Computed values

hexagonal Cr₅Ge₃C [P6₃/mcm], B_C defect, 25% B-doped
functional: optB88-vdW
density of states within about 0.4 eV of the Fermi level: 0.964 states/eV per atom
spin polarisation near the Fermi level: -1.17 %
net spin moment of the cell: 12.6 μB
largest spin moment on one atom: 0.747 μB

rhombohedral Ta₄Co₃IrGe₄ [R3m]
functional: DFT (PBEsol)
remark: doubtful: the average over energy may be far from the value at the Fermi level itself, and can even change the other way
density of states within about 0.4 eV of the Fermi level: 0.545 states/eV per atom

tetragonal K₂VFCl₄ [P4/mmm]
functional: r2SCAN meta-GGA
density of states within about 0.4 eV of the Fermi level: 0.330 states/eV per atom
spin polarisation near the Fermi level: 100 %
largest spin moment on one atom: 1.627 μB

hexagonal Ti₃C₂As [P6₃/mmc], Si_C defect, 1/16 substitution
functional: r²SCAN+D3(BJ)
density of states within about 0.4 eV of the Fermi level: 0.412 states/eV per atom

Ni3Sn-type Ti₃In, Ga_In defect, 1/6 substitution
functional: HSE12s
density of states within about 0.4 eV of the Fermi level: 0.730 states/eV per atom

Ni2In-type MnCoGe, Fe_Mn defect, 25% Fe-doped
functional: HSE06 hybrid DFT
remark: doubtful: the cells may differ in a second way, such as a distortion that only some of them made, so their differences needn't come from the stated change
density of states within about 0.4 eV of the Fermi level: 0.279 states/eV per atom
spin polarisation near the Fermi level: -11.40 %

blue gold (AuIn₂), Ti_In defect, 25% Ti-doped
functional: HISS
density of states within about 0.4 eV of the Fermi level: 0.356 states/eV per atom

hexagonal Zr₂S [P6₃/mmc], Hf_Zr defect, 1/16 substitution
functional: OFR2
density of states within about 0.4 eV of the Fermi level: 0.525 states/eV per atom

NbSiSe [P4/nmm]
functional: r²SCAN+SOC
density of states within about 0.4 eV of the Fermi level: 0.397 states/eV per atom

orthorhombic Ba₂Au₄ZnGa₃ [C222], Pb_Ga defect (4-fold site), 1/9 substitution
functional: HSE06 hybrid DFT
density of states within about 0.4 eV of the Fermi level: 0.415 states/eV per atom

orthorhombic Zr₂PdSi₂ [Immm], neutral V_Pd defect, supercell size: 35 atoms
functional: r²SCAN+SOC
density of states within about 0.4 eV of the Fermi level: 0.590 states/eV per atom

TiVMo2N4 [P3m1], Mn substituting for V, 1 in 4
functional: HSE12s
remark: doubtful: the cells may differ in a second way, such as a distortion that only some of them made, so their differences needn't come from the stated change
density of states within about 0.4 eV of the Fermi level: 0.310 states/eV per atom